DFT results

With r2SCAN on HSE06 geometries, we obtain for interstitial Mo in monoclinic HfO2 (P21/c) (charge +2, spin 1, about Ci symmetry, nucleus: Mo with 6 O at 2.05 to 2.37 Å and 2 Hf at 2.56 Å, part of the defect and with the most spin) (remark: transition-metal guests' couplings missed their lab check; the ground state is unsure; the orbital term is left out, and may be large) an isotropic ⁹⁵Mo hyperfine coupling a of 65.2 MHz and an axial ⁹⁵Mo hyperfine coupling b (A∥ = a + 2b) of 11.3 MHz.